DFT results

| Compound | Case | Theory | Remark | Result |
|---|---|---|---|---|
| bare TiN(100) | reaction Mo(PhEt)2 → Mo(PhEt)* + PhEt* (Mo(PhEt)2 = bis(ethylbenzene)molybdenum) at a full inhibitor layer of pyridine (bound by pyridine → C5H4N* + ½ H2; 4.5 per nm²), 1.78 nm² cell, gas at 10 Pa | transition-state theory on r2SCAN+rVV10 | not checked against measurements; from a constrained structure, not a true saddle; its electronic state is in doubt; with estimated vibrations | log10 of the pre-exponential factor for the reaction from the adsorbed state in s⁻¹ at 250 °C 12.8; log10 k_fwd (k_fwd in s⁻¹, adsorbed reactant) at 250 °C -68.7 |
| NH₂/NH-terminated amorphous Si₃N₄ (4.3 NH₂/nm², 4.3 NH/nm²) | reaction N-H* + Mo(MeCp)(CO)2(NO) → N-Mo(CO)2(NO)* + MeCpH (Mo(MeCp)(CO)2(NO) = dicarbonyl(methylcyclopentadienyl)(nitrosyl)molybdenum), 1.16 nm² cell, gas at 10 Pa | transition-state theory on r2SCAN+rVV10 | this method missed its lab check on sticking probabilities; its edge-sharing tetrahedra may be unusually reactive; one patch of a glass that a learned potential made; the slab has a lower form; with estimated vibrations | log10 of the pre-exponential factor for the reaction from the adsorbed state in s⁻¹ at 250 °C 11.9; log10 k_fwd (k_fwd in s⁻¹, adsorbed reactant) at 250 °C -1.2 |
| a-Al₂O₃ with a surface OH coverage of 7.2 per nm² | reaction [C4H4N]* + MoCl5 → Cl* + [C4H4N]MoCl4 at a full inhibitor layer of pyrrole (bound by pyrrole + OH* → C4H4N* + H2O; 2.7 per nm²), 1.11 nm² cell, gas at 10 Pa | transition-state theory on r2SCAN+rVV10 | not checked against measurements; from a constrained structure, not a true saddle; one patch of a glass that a learned potential made; the slab has a lower form; with estimated vibrations | log10 of the pre-exponential factor for the reaction from the adsorbed state in s⁻¹ at 400 °C 13.2; log10 k_fwd (k_fwd in s⁻¹, adsorbed reactant) at 400 °C -0.3 |
| clean Pt(111) | reaction Ru(PhEt)(Et-chd) → C16H21Ru* + H* (by C-H scission; Ru(PhEt)(Et-chd) = (1-ethyl-1,4-cyclohexadiene)(ethylbenzene)ruthenium), 1.07 nm² cell, gas at 10 Pa | transition-state theory on r2SCAN+rVV10 | this method missed its lab check on sticking probabilities; crowded by its periodic images; its electronic state is in doubt; the adsorbed molecule has a nearly broken bond; with estimated vibrations | log10 of the pre-exponential factor for the reaction from the adsorbed state in s⁻¹ at 250 °C 13.8; log10 k_fwd (k_fwd in s⁻¹, adsorbed reactant) at 250 °C 5.3 |
| SiOCH model surface of methylated a-SiO₂ (2.8 Si-CH₃/nm², 1.4 OH/nm²) | reaction [C2H3O2]* + RuCp2 → C5H5* + [C2H3O2]Ru(C5H5) (RuCp2 = bis(cyclopentadienyl)ruthenium) at a full inhibitor layer of acetic acid (bound by AcOH + OH* → C2H3O2* + H2O; 0.7 per nm²), 1.45 nm² cell, gas at 10 Pa | transition-state theory on r2SCAN+rVV10 | not checked against measurements; a higher saddle may lie on the way; from a constrained structure, not a true saddle; one patch of a glass that a learned potential made; the slab may have a lower form; with estimated vibrations | log10 of the pre-exponential factor for the reaction from the adsorbed state in s⁻¹ at 250 °C 12.0; log10 k_fwd (k_fwd in s⁻¹, adsorbed reactant) at 250 °C -22.0 |
| amorphous MoO₃ with 4.1 × 10¹⁴ OH/cm² (model of Mo native oxide) | reaction [C6H6N]* + MoO2Cl2 → Cl* + [C6H6N]MoO2Cl at a full inhibitor layer of aniline (bound by aniline + OH* → C6H6N* + H2O; 2.7 per nm²), 1.46 nm² cell, gas at 10 Pa | transition-state theory on r2SCAN+rVV10 | not checked against measurements; an unconfirmed saddle; one patch of a glass that a learned potential made; with estimated vibrations | log10 of the pre-exponential factor for the reaction from the adsorbed state in s⁻¹ at 400 °C 13.2; log10 k_fwd (k_fwd in s⁻¹, adsorbed reactant) at 400 °C 3.8 |
| bare W(110) | reaction Mo(NtBu)2(NMe2)2 → Mo(NtBu)(NMe2)2* + NtBu* (Mo(NtBu)2(NMe2)2 = bis(tert-butylimido)bis(dimethylamido)molybdenum) at a full inhibitor layer of pyridine (bound by pyridine → C5H4N* + ½ H2; 4.7 per nm²), less one molecule per cell,, 1.48 nm² cell, gas at 10 Pa | transition-state theory on r2SCAN+rVV10 | not checked against measurements; from a constrained structure, not a true saddle; the inhibitors move aside, over an unknown barrier; with estimated vibrations | log10 of the pre-exponential factor for the reaction from the adsorbed state in s⁻¹ at 250 °C 9.2; log10 k_fwd (k_fwd in s⁻¹, adsorbed reactant) at 250 °C -39.5 |
| clean Ru(0001) | reaction Hf(MeCp)2Me(OMe) → Hf(MeCp)2(OMe)* + Me* (Hf(MeCp)2Me(OMe) = methoxo(methyl)bis(methylcyclopentadienyl)hafnium) at a full inhibitor layer of acetylacetone (enol) (bound by Hacac → C5H7O2* + ½ H2; 2.5 per nm²), 1.57 nm² cell, gas at 10 Pa | transition-state theory on r2SCAN+rVV10 | not checked against measurements; from a constrained structure, not a true saddle; with estimated vibrations | log10 of the pre-exponential factor for the reaction from the adsorbed state in s⁻¹ at 250 °C 10.4; log10 k_fwd (k_fwd in s⁻¹, adsorbed reactant) at 250 °C 2.1 |
| clean Cu(111) | reaction PhSH → SH* + C6H5* (PhSH = benzenethiol), 0.88 nm² cell, gas at 10 Pa | transition-state theory on r2SCAN+rVV10 | this method missed its lab check on sticking probabilities; with estimated vibrations | log10 of the pre-exponential factor for the reaction from the adsorbed state in s⁻¹ at 250 °C 12.9; log10 k_fwd (k_fwd in s⁻¹, adsorbed reactant) at 250 °C 4.2 |
| clean Mo(110) | reaction MoCl5 → MoCl4* + Cl* at a full inhibitor layer of acetylacetone (enol) (bound by Hacac → C5H7O2* + ½ H2; 3.3 per nm²), 1.54 nm² cell, gas at 10 Pa | transition-state theory on r2SCAN+rVV10 | not checked against measurements; each molecule is taken to wait as the bound ion; from a constrained structure, not a true saddle; the adsorbed precursor is ionized, so this holds only at about one per cell; the top may be a constrained point on the way into the layer; with estimated vibrations | log10 of the pre-exponential factor for the reaction from the adsorbed state in s⁻¹ at 400 °C 12.0; log10 k_fwd (k_fwd in s⁻¹, adsorbed reactant) at 400 °C 4.1 |
| a-HfO₂ with a surface OH coverage of 6.7 per nm² | reaction O-[C3H7Cl2Si]* + HfCp(NMe2)3 → O-Hf(C5H5)(NMe2)2* + [C3H7Cl2Si]NMe2* (HfCp(NMe2)3 = (cyclopentadienyl)tris(dimethylamido)hafnium) at a full inhibitor layer of trichloro(propyl)silane (bound by Si(nPr)Cl3 + H* → SiC3H7Cl2* + HCl; 2.5 per nm²), less one molecule per cell,, 1.19 nm² cell, gas at 10 Pa | transition-state theory on r2SCAN+rVV10 | not checked against measurements; one patch of a glass that a learned potential made; with estimated vibrations | log10 of the pre-exponential factor for the reaction from the adsorbed state in s⁻¹ at 250 °C 8.1; log10 k_fwd (k_fwd in s⁻¹, adsorbed reactant) at 250 °C -11.3 |
| a-TiO₂ with a surface OH coverage of 4.1 per nm² | reaction BuSH → SBu* + H* (by S-H scission; BuSH = butanethiol), 1.46 nm² cell, gas at 10 Pa | transition-state theory on r2SCAN+rVV10 | this method missed its lab check on sticking probabilities; one patch of a glass that a learned potential made; with estimated vibrations | log10 of the pre-exponential factor for the reaction from the adsorbed state in s⁻¹ at 250 °C 11.8; log10 k_fwd (k_fwd in s⁻¹, adsorbed reactant) at 250 °C 9.3 |